[r²SCAN] dipotassium trisulfide(110) surface (Cmc21): surface energy = 0.20 J/m2
[r²SCAN] zirconium chromium antimonide (Zr5CrSb2) (I4/mcm), (210) surface plane: surface energy = 1.49 J/m2
[r²SCAN+rVV10] SrAu2GeSe4(001) surface (I222): surface energy = 0.22 J/m2
[r²SCAN+D4] intermetallic ZnAl(10-11) surface (R-3m): surface energy = 0.97 J/m2
[r²SCAN] intermetallic Ta2Co(312) surface (I4/mcm), non-spin-polarized: surface energy = 2.97 J/m2
[r²SCAN] intermetallic TaRu2(101) surface (Pnma): surface energy = 2.90 J/m2
[r²SCAN+rVV10] Ag2CdSnSe3S (Cm), (001) surface (remark: may be polar): surface energy = 0.88 J/m2
[r²SCAN] magnesium zinc sulfide (MgZn2S3) (Cmc21), (100) surface plane: surface energy = 0.49 J/m2
[r²SCAN] La3BiO6 (P21/c), (31-2) surface: surface energy = 0.50 J/m2
[r²SCAN+rVV10] barium copper thorium sulfide (Ba2Cu2ThS5) (C2/m), (10-1) surface plane: surface energy = 0.55 J/m2
[r²SCAN+rVV10] In2GeS(102) surface (P-4m2): surface energy = 0.70 J/m2
[r²SCAN] intermetallic Ta2Mo(105) surface (I4/mmm): surface energy = 2.94 J/m2